When a Cu atom (in C5HCuF6O2; bonded to 2 O, and to O of the surface) of the adsorbed product of the step O-H* + Cu(hfac)2 → O-Cu(hfac)* + Hhfac on α-cristobalite SiO₂(101) with 4.9 Q³ silanols/nm² (adsorption density 0.61 nm⁻²) is calculated with r2SCAN+rVV10 (remark: the product may have lower forms), the shortest bond length Cu-O is 1.87 Å, the longest bond length Cu-O is 1.92 Å, the bond length Cu-O (to the surface) is 1.78 Å and the height above the adsorbate-free surface's top heavy atom is 1.0 Å.
We ran HSE06 ΔSCF on r2SCAN geometries on a pair made of Ca on the Hf site and a missing O atom in monoclinic HfO₂ (space group No. 14) (charge 0, on the O site with 3 Hf at 2.04 to 2.14 Å, atom: Hf with 6 O at 2.02 to 2.15 Å, 2.3 Å from the defect) (remark: such values missed their lab check, which had only other elements; the frozen core may make Hf's shifts 10 to 20% too large) and found that its core-level Hf 4f binding-energy shift (relative to the perfect crystal) is 0.30 eV.
We ran r2SCAN with half a core hole on an O atom (neighbours Ga at 1.84 Å (which has 4 O), Zn at 2.04 Å (5 O), Zn at 2.17 Å (4 O), In at 2.22 Å (4 O); 2.71 Å from the defect) at an O vacancy (charge 0; the missing O was bonded to 2 In and 2 Zn; nearest metals In at 1.6 Å, In at 1.8 Å, Zn at 2.3 Å, Zn at 2.5 Å and Zn at 3.2 Å) in non-crystalline In–Ga–Zn oxide with [In]:[Ga]:[Zn] = 3:1:1 (1 eV broadening applied, energy calibrant: measured ZnO peak) (remark: not checked against measurements; a learned potential made the glass; includes a lasting rearrangement of the glass) and found that its peak cross-section of the O K-edge absorption (1st of 3 peaks) is 1.12 Mb, its peak cross-section of the O K-edge absorption (2nd of 3 peaks) is 0.92 Mb and its peak cross-section of the O K-edge absorption (3rd of 3 peaks) is 0.72 Mb.
We ran r2SCAN on r2SCAN+rVV10 geometries on a C atom (in C4H10AlO; bonded to 3 H and C; one of 2 alike) of reacted AlMe2(OiPr) (split into C4H10AlO (on Al and N) and CH3 (on Al)) on bare AlN(10-10) (coverage 0.59 per nm²) (remark: other products may be lower) and found that its Bader charge of C (ground state) is -0.01 e, its Bader charge of C (with the core hole, counting its charge) is -1.11 e, its adsorbate's gain of Bader electrons with the core hole (which overstates the charge transfer) is 0.11 and its range of the initial-state C 1s shifts over the like atoms (highest less lowest) is 0.28 eV.
When Co on the Ti site in rutile TiO₂ (charge +2, spin 3/2, about Cs symmetry, nucleus: Ti with 6 O at 1.82 to 2.17 Å, 2.17 Å from the atom with the most spin) is calculated with DD-PBE0 on HSE06 geometries (remark: a lower, rearranged state exists), the net spin on the atom (in its Voronoi cell) is -0.028 electrons.
When a pair made of Si on the Al site and Si on the Al site in theta-Al₂O₃ (charge -1, spin 1/2, on the Al site with 4 O at a mean 1.77 Å and the Al site with 6 O at a mean 1.93 Å, about Cs symmetry, nucleus: Al with 6 O at 1.82 to 2.05 Å, 4.78 Å from the atom with the most spin) is calculated with DD-PBE0 on HSE06 geometries (remark: this charge is never the stable one), the quadrupole coupling eQVzz/h of ²⁷Al is 5.13 MHz and the net spin on the atom (in its Voronoi cell) is 0.007 electrons.
When SnSSe (S-Sn-Se from the top) on ZrSe₂ in the AbC CbA stacking (stacking listed bottom to top, anions in uppercase, layers strained to a common in-plane lattice constant) is calculated with rev-vdW-DF2 (remark: not checked against measurements; sensitive to the choice of valence shells), the energy relative to AbC AcB stacking is 83.08 meV per unit cell and the interlayer spacing between the facing atomic planes is 3.622 Å.
We ran r²SCAN on Ga diffusing by the vacancy mechanism in MoN (space group No. 62) (substituting for Mo, with an Mo vacancy partner, cell setting b < c < a) (remark: not checked against measurements; the perfect host can distort, which makes this less sure; a structure wasn't relaxed in its final electronic state; activation energies built on it missed their lab check) and found that its migration barrier (within the (100) plane) is 3.08 eV, its upper bound on the migration barrier (in all three dimensions) is 3.49 eV and its top of the highest hop in which the guest moves (above the lowest guest-vacancy pair) is 1.06 eV.
When a Ga dangling bond (backed by three N) with Ge in place of the Ga near the interface of HfO2 on GaN(0001) (interface 1 (HfO₂ on Ga-polar GaN(0001)), 0.7 Å into the GaN) is calculated with HSE (remark: one site in one model; shallow levels aren't counted), the stable charge with the Fermi level at the VBM of GaN is 2 e and the stable charge with the Fermi level at the CBM of GaN is 0.00 e.
When a pair made of S on the As site and Sn on the Ga site in GaAs (charge 0, atom: As with 3 Ga at 2.42 to 2.44 Å and 1 Sn at 2.68 Å, 2.7 Å from the defect) is calculated with HSE06 ΔSCF on r2SCAN geometries (remark: such values missed their lab check; one k-point can split like atoms by about 0.3 eV), the core-level As 3d binding-energy shift (relative to the perfect crystal) is -0.23 eV.
We ran harmonic transition-state theory on optB88-vdW//rev-vdW-DF2 on the reaction Ru(CH2CHCH2)2(cod)* → Ru(CH2CHCH2)(cod)* + CH2CHCH2* on Ru(0001) precovered with 1.9 CH2CHCH2 per nm² (1.59 nm² cell, cod: 1,5-cyclooctadiene) (remark: the same calculation in rev-vdW-DF2 missed its lab check on clean surfaces' barriers; the path may rise further; a lower path may have been missed; any barrier to entering the layer is left out; only an estimate, as no saddle converged; may be too fast, as any rise to the separated fragments isn't counted) and found that its log10 of the reaction probability per collision from the gas (300 °C, if the layer doesn't block it) is 0.0.
When interstitial Ni in ZrSiO4 (space group I41/amd) (in the lowest form on its migration path) is calculated with r²SCAN (remark: the supercell may bias an open shell's anisotropy; not checked against measurements), the lowest principal value of the elastic dipole (positive if it expands the crystal) (charge +2, Fermi level at the valence band top) is 5.8 eV, the middle principal value of the elastic dipole (positive if it expands the crystal) (charge +2, Fermi level at the valence band top) is 7.7 eV and the highest principal value of the elastic dipole (positive if it expands the crystal) (charge +2, Fermi level at the valence band top) is 16.0 eV.